First-principles data

1. Y2Co4Si3P in P4mm, spins alternating (001) planes: GGA-PBEsol V/N 14.0 Å³/atom
2. Ti2Cu4Ni2B in I4/mmm: BEEF-vdW calculated electronic band gap 0.00 eV
3. InB3N4 in Amm2: HSE calculated electronic band gap 1.82 eV
4. SbSeO in I4/mmm: PBEsol+D3(BJ) formation enthalpy -0.78 eV atom⁻¹
5. GaNiPdAg in #47: HSE calculated electronic band gap 0.00 eV
6. Sc4Sb2GeP in #164: r²SCAN elastic stiffness coefficient c33 133.0 GPa, elastic stiffness coefficient c44 66.93 GPa, Voigt-Reuss-Hill Poisson ratio ν_VRH 0.297, polycrystalline longitudinal sound velocity 5.144 km/s, v_t (polycrystal) 2.762 km/s, θ_D from the mean sound velocity 324.9 K
7. Ru2Sr3Se7 in #139: GGA-PBEsol formation enthalpy -0.91 eV atom⁻¹
8. Ga2In2NSb3 in #166: r2SCAN+D3(BJ)-ATM V/N 21.4 Å³/atom
9. Zn4AuBa5 in #123: GGA-PBEsol B_0 27 GPa
10. Pt3Mo in #139: MS-B86bl (remark: doubtful: it includes the strain energy of another functional's geometry) formation enthalpy -0.31 eV atom⁻¹
11. Y4N2STeSe in P-1, P-1 order with 80% unlike pairs: vdW-DF3-opt2 (remark: doubtful: it includes the strain energy of another functional's geometry) formation enthalpy -1.93 eV atom⁻¹
12. Ag2Au2Ti7Zr in #107, (001) in-plane biaxial strain of +2.25%, no out-of-plane cell relaxation: GGA-PBEsol average DOS within approximately ±0.4 eV of the Fermi level 0.790 states/eV per atom, E_strain 12.69 meV per atom, avg. in-plane stress (+ = tension) 5.481 GPa
13. MoTi4GeSi2 in #44, +1.2% biaxial strain parallel to (001): r²SCAN unit-cell parameter a 3.724 angstrom, unit cell dimension b 4.312 angstrom, c-axis length 15.16 angstrom, D_calc 5.677 g/cc, mean NN distance 2.648 angstrom, shortest Si–neighbor distance in the first coordination shell 2.646 angstrom
14. CuNi2Zr3 in #123: EAM (force field) elastic stiffness coefficient c44 74.87 GPa, Voigt-Reuss-Hill Poisson ratio ν_VRH 0.329, polycrystalline longitudinal sound velocity 4.834 km/s, v_t (polycrystal) 2.439 km/s, θ_D from the mean sound velocity 324.2 K
15. Lu5Se4S in I4/mmm: BEEF-vdW average DOS within approximately ±0.2 eV of the Fermi level 0.391 states/eV per atom
16. Ta2Si3C2Ge3 in R3m: MS2 (remark: doubtful: it includes the strain energy of another functional's geometry) formation enthalpy 0.47 eV atom⁻¹
17. C22H25Br2NO2S2Si in #2: optB88-vdW calculated electronic band gap 1.57 eV
18. GaAlFeTa6 in #174, +0.5% strain applied along the [0001] axis: r²SCAN mean lateral strain ε_lat -0.185 %
19. SnNi8Ca3 in #160, 5 GPa: r²SCAN V/N 14.0 Å³/atom
20. Al3Ga5As8 in #160, 38% unlike-species pairs, R3m ordering: HSE (remark: doubtful: the cell may not be fully relaxed) V/N 22.9 Å³/atom
21. TaNbPb2O6 in #123: WC calculated electronic band gap 0.00 eV
22. C20H16Br2 in #2: HSE06+D3 longest H–neighbour distance in the first coordination sphere 1.086 angstrom
23. Tl2KCsSe4 in #97, 33% unlike-species pairs, I422 ordering: PET-MAD-S 1.6+D3(BJ) (machine-learned potential) formation enthalpy -0.84 eV atom⁻¹
24. W4Se5Te3 in #156: r2SCAN+D3(BJ) unit-cell parameter a 3.385 angstrom, c-axis length 26.95 angstrom, D_calc 9.396 g/cc, mean NN distance 2.583 angstrom
25. Nb13LiO33 in #12, shear strain of +2.25% between the [100] and [010] directions: r²SCAN shear stress τ 0.411 GPa
26. LuAgS2 in I41md: SCAN m_e* 0.27 m_0
27. VNi5 in Cmmm, -1.5% uniaxial strain along [001]: MEAM (force field) (remark: doubtful: it relaxed to a cell whose proportions differ from the given one's by over 8%) E_strain 3.014 meV per atom, tension-positive uniaxial stress -5.699 GPa
28. HfPdSb in P-62m: HSEsol calculated electronic band gap 0.00 eV
29. WCrN2 in #160, up-up-down magnetic order: GGA-PBEsol unit-cell parameter a 2.858 angstrom, c-axis length 15.80 angstrom, D_calc 11.75 g/cc, mean NN distance 2.098 angstrom
30. vanadium monotelluride in #63: PBEsol+DMFT calculated electronic band gap 0.00 eV
31. Sn3Si in #122: r2SCAN+rVV10 calculated electronic band gap 0.00 eV
32. LaNi2Al5 in Immm: MACE-MPA-0 (machine-learned potential) formation enthalpy -0.61 eV atom⁻¹